Computed values

Mo-for-Ni substitution at the Σ5 (310)[001] symmetric tilt grain boundary in NiAl of CsCl type, one impurity atom per 0.78 nm² by PBEsol (remark: not checked against measurements) => segregation energy from a substitutional site in bulk NiAl (negative if bound) (most stable site) -1.17 eV